crystal & symmetry & system & functional & remark & result \\
\hline
Ag1 Ga2 Na1 Te4 & I$\bar{4}$ & -0.75% biaxial strain in the (001) plane & r²SCAN & - & volume 32.3 Å³ per atom \\
Cl3 Cs1 Sn1 & I4/mcm & on the lattice of CsSnBr3 & MACE-MPA-0 (machine-learned potential) & - & lowest optical phonon at the zone centre (negative if imaginary) -136.9 cm⁻¹ \\
Ge1 I1 K1 O6 & P312 & - & r2SCAN+D3(BJ) & - & electron effective mass 0.63 electron masses \\
Ca1 Mg2 S2 Se1 & Immm & - & PBEsol & - & hole mass (harmonic mean over directions) 0.454 m_e; shear modulus (Hill average) 42.93 GPa; Young's modulus (Hill average) 105.8 GPa; highest zone-centre vibration of the computed cell 287.6 cm⁻¹; energy of mixing from CaMg2S3 and CaMg2Se3 in the Immm structure 10.34 meV/atom; Poisson's ratio (Hill average) 0.232 \\
Co1 Ni1 Pt2 Si2 & R3m & - & PBEsol & - & density of states within about 0.2 eV of the Fermi level 0.329 states/eV per atom; shear modulus (Hill average) 71.43 GPa; Young's modulus (Hill average) 192.4 GPa; elastic constant C11 340.3 GPa; elastic constant C12 175.4 GPa; elastic constant C13 175.9 GPa \\
SrLiBi & P-6m2 & - & AM05 & - & formation energy -0.73 eV per atom \\
I3 K2 Na1 & C2/m & - & r²SCAN & - & volume 40.8 Å³ per atom \\
Cd2 Co1 Sn1 & P6$_3$/mmc & - & HSE06 & without LO-TO splitting & highest zone-center phonon 214 cm⁻¹ \\